{"formula": "CaZn3O4", "sg": "Cm", "case": "for T = 300 K", "xc": "r²SCAN", "phonon frequency at which cumulative κ_lat reaches 50% of the total [cm⁻¹]": 75, "phonon frequency at which cumulative κ_lat reaches 90% of the total [cm⁻¹]": 160}
{"formula": "AlSiP3", "sg": "Pnma", "case": "for T = 300 K", "xc": "r²SCAN", "phonon frequency at which cumulative κ_lat reaches 50% of the total [cm⁻¹]": 81, "phonon frequency at which cumulative κ_lat reaches 90% of the total [cm⁻¹]": 220}
{"formula": "BaBiRuO6", "sg": "P312", "case": "for T = 600 K", "xc": "r²SCAN", "phonon frequency at which cumulative κ_lat reaches 50% of the total [cm⁻¹]": 51, "phonon frequency at which cumulative κ_lat reaches 90% of the total [cm⁻¹]": 145}
{"formula": "o'-P2O5", "sg": "Pnma", "case": "at 600 K", "xc": "r2SCAN+rVV10", "phonon frequency at which cumulative κ_lat reaches 50% of the total [cm⁻¹]": 101, "phonon frequency at which cumulative κ_lat reaches 90% of the total [cm⁻¹]": 466}